DFT results

Calculations on Si_S in zinc-blende CdS with r²SCAN (remark: the spin is unsure) yield a N_unpaired (q = +4) of 0.0, a N_unpaired (q = +2) of 0.0, a N_unpaired (q = -1) of 1 and an on-site magnetic moment of Si in the -1 charge state, integrated over the PAW sphere of 0.19 μB.
Calculations on cyclo[C(CCH2)CHCH(O)CHCHCH]_ads → cyclo[C(CCH)CHCH(O)CHCHCH]_ads + H_ads at the molybdenum (111) surface with r2SCAN+rVV10//rev-vdW-DF2 (remark: not checked against measurements) yield a ΔE of reaction with adsorbates at infinite separation of -0.40 eV.